Calculated properties

Formula & Space group & Case & Theory & Remark & Result & measured \\
\hline
scheelite-type hafnium germanate & - & aluminum replacing germanium (Al_Ge), 1 in every 4 substituted & DFT-PBE & - & a 4.905 Å; c 10.60 Å; mean dopant–neighbour distance over the 4 closest atoms 1.814 Å; relative variation of the volume per atom -0.215 % & - \\
Mg7SeTe6 & No. 166 & - & DFT-PBE & - & a 4.179 Å; c 71.60 Å & - \\
Ta4CN2 & I4/mmm & O substituting for N, 25% O & DFT-r2SCAN & - & a 4.420 Å; c 8.641 Å; mean dopant–neighbour distance over the 6 closest atoms 2.273 Å; relative variation of the volume per atom 0.447 % & - \\
HfNbAlC & No. 164 & - & DFT-PBE & - & a 3.193 Å; c 14.17 Å & - \\
Ga2AlSbAs2 & No. 8 & germanium replacing arsenic (Ge_As) (next to 1 Al and 3 Ga), x_Ge = 25% & DFT-r2SCAN & - & a 13.68 Å; cell length b 4.086 Å; c 5.907 Å; mean dopant–neighbour distance over the 4 closest atoms 2.447 Å; relative variation of the volume per atom 0.275 % & - \\
HgZnTe2 & R3m & In substituting for Hg (site 2 of 2), 12.5% In & DFT-PBEsol & - & a 4.446 Å; c 44.15 Å; mean dopant–neighbour distance over the 4 closest atoms 2.819 Å; relative variation of the volume per atom 0.853 % & - \\
KYOS & No. 25 & - & DFT-PBEsol & - & a 3.726 Å; cell length b 4.285 Å; c 6.558 Å & - \\
Ti2Ni2AlSb & No. 160 & zirconium replacing titanium (Zr_Ti) (site 1 of 2), 1 in every 8 substituted & DFT-PBEsol & - & a 4.085 Å; c 20.19 Å; mean dopant–neighbour distance over the 10 closest atoms 2.774 Å; relative variation of the volume per atom 1.576 % & - \\
ordered Ge0.25Si0.75 & No. 51 & phosphorus replacing germanium (P_Ge), x_P = 12.5% & DFT-r2SCAN & - & a 3.869 Å; cell length b 3.877 Å; c 10.91 Å; mean dopant–neighbour distance over the 4 closest atoms 2.346 Å; relative variation of the volume per atom -1.127 % & - \\
NiFe & No. 166 & - & DFT-PBE & - & a 2.515 Å; c 12.40 Å; calculated density 8.402 g/cm³; average nearest-neighbor distance 2.515 Å; shortest nearest-neighbor distance 2.515 Å & NiFe (tetrataenite, P4/mmm): density = 8.28 g/cm³ \\
sulfur & No. 154 & substitutional selenium (Se_S), 1 in every 27 substituted & DFT-PBE & - & a 5.148 Å; c 4.427 Å; mean dopant–neighbour distance over the 2 closest atoms 2.231 Å; relative variation of the volume per atom -0.016 % & - \\
SnGeS2Se2 & - & sheet & DFT-r2SCAN & - & a 3.636 Å; cell length b 6.307 Å; vertical distance between the top and bottom atoms 2.986 Å & - \\
rhombohedral bismuth selenide & No. 166 & chlorine replacing selenium (Cl_Se) (6-fold site), x_Cl = 4.76% & PBE+D3(BJ) & - & a 4.168 Å; c 28.49 Å; mean dopant–neighbour distance over the 6 closest atoms 3.150 Å; relative variation of the volume per atom 1.345 % & - \\
CoNi3Si8 & No. 65 & arsenic replacing silicon (As_Si) (next to 2 Co, 2 Ni and 6 Si), x_As = 6.25% & DFT-PBEsol & - & a 7.618 Å; cell length b 10.77 Å; c 3.811 Å; mean dopant–neighbour distance over the 10 closest atoms 2.579 Å; relative variation of the volume per atom 1.903 % & - \\
MoSiC2 & P-4m2 & - & DFT-PBEsol & - & a 3.119 Å; c 4.778 Å & - \\
Ga3As2Sb & No. 156 & selenium replacing arsenic (Se_As) (site 1 of 2), 1 in every 8 substituted & DFT-PBEsol & - & a 4.163 Å; c 10.10 Å; mean dopant–neighbour distance over the 4 closest atoms 2.599 Å; relative variation of the volume per atom 1.581 % & - \\
CaF2 & Fm-3m & S substituting for F, 1 in 32 & DFT-r2SCAN & - & a 5.501 Å; mean dopant–neighbour distance over the 4 closest atoms 2.640 Å; relative variation of the volume per atom 3.445 % & - \\
ordered AlAs0.5Sb0.5 & No. 115 & tin replacing antimony (Sn_Sb), 1 in every 8 substituted & DFT-PBEsol & - & a 4.182 Å; c 5.954 Å; mean dopant–neighbour distance over the 4 closest atoms 2.614 Å; relative variation of the volume per atom 0.096 % & - \\
TiPt2NiSi4 & No. 6 & aluminum replacing silicon (Al_Si) (site 3 of 4), x_Al = 6.25% & DFT-PBE & - & a 5.487 Å; cell length b 3.538 Å; c 6.122 Å; mean dopant–neighbour distance over the 8 closest atoms 2.593 Å; relative variation of the volume per atom 0.424 % & - \\
niobium diselenide & No. 194 & - & PBE+D3(BJ) & - & a 3.420 Å; c 12.14 Å; calculated density 6.774 g/cm³; average nearest-neighbor distance 2.590 Å; mean spacing of neighbouring layers 6.070 Å & a = 3.442, c = 12.54 Å (2Ha-NbS2 type, 293 K), density = 6480 kg/m³ \\
SrTiGeO5 & No. 14 & gallium replacing germanium (Ga_Ge), 1 in every 4 substituted & DFT-PBEsol & - & a 6.820 Å; cell length b 9.075 Å; c 7.271 Å; mean dopant–neighbour distance over the 4 closest atoms 1.843 Å; relative variation of the volume per atom 1.131 % & - \\
HfTe2 & P-3m1 & - & PBE+D3(BJ) & - & a 3.884 Å; c 6.552 Å; calculated density 8.415 g/cm³; average nearest-neighbor distance 2.870 Å; mean spacing of neighbouring layers 6.552 Å & a = 3.951, c = 6.659 Å (CdI2 type) \\
zinc sulfide & No. 160 & gallium replacing zinc (Ga_Zn) (site 3 of 4), 1 in every 16 substituted & DFT-PBEsol & - & a 3.804 Å; c 37.35 Å; mean dopant–neighbour distance over the 4 closest atoms 2.427 Å; relative variation of the volume per atom 1.329 % & - \\
Sc4IrCuZn2 & No. 166 & calcium replacing scandium (Ca_Sc) (next to 1 Cu, 3 Ir and 4 Zn), 1 in every 16 substituted & DFT-r2SCAN & - & a 4.651 Å; c 22.74 Å; mean dopant–neighbour distance over the 8 closest atoms 2.949 Å; relative variation of the volume per atom 1.296 % & - \\
ordered In0.5Ga0.5P & No. 6 & - & DFT-PBEsol & - & a 6.928 Å; cell length b 3.998 Å; c 9.821 Å & - \\
ordered Fe2As0.5P0.5 & No. 99 & zinc replacing arsenic (Zn_As), x_Zn = 25% & DFT-PBE & not the ground state & a 3.481 Å; c 5.935 Å; mean dopant–neighbour distance over the 9 closest atoms 2.484 Å; relative variation of the volume per atom -1.805 % & - \\
WReO6 & No. 123 & chlorine replacing oxygen (Cl_O) (next to 2 W), x_Cl = 4.17% & DFT-PBEsol & - & a 5.324 Å; c 3.840 Å; mean dopant–neighbour distance over the 2 closest atoms 2.376 Å; relative variation of the volume per atom 0.183 % & - \\
PbGeCTe & R3m & - & rev-vdW-DF2 & - & a 3.308 Å; c 27.44 Å; calculated density 8.037 g/cm³; average nearest-neighbor distance 2.299 Å; mean spacing of neighbouring layers 9.147 Å & - \\
InGaPSb & No. 156 & silicon replacing phosphorus (Si_P), doped with 25% silicon, biaxially strained by -2.4% in the ordered crystal's own (0001) plane & DFT-PBE & - & a 4.187 Å; c 7.226 Å; mean dopant–neighbour distance over the 4 closest atoms 2.506 Å; relative variation of the volume per atom 1.217 % & - \\
Se & Pbam & - & DFT-PBEsol & - & a 4.070 Å; cell length b 7.900 Å; c 2.775 Å & - \\
2H-WSSe & - & phosphorus replacing sulfur (P_S), 1 in every 8 substituted & r2SCAN+D3(BJ) & - & a 3.247 Å; c 12.53 Å; mean dopant–neighbour distance over the 3 closest atoms 2.403 Å; relative variation of the volume per atom -0.563 % & - \\
Ni2AlAs & No. 31 & (001) biaxial strain ε_∥ = -0.8%, ordered-cell indexing & DFT-PBE & - & a 3.483 Å; cell length b 5.350 Å; c 5.785 Å & - \\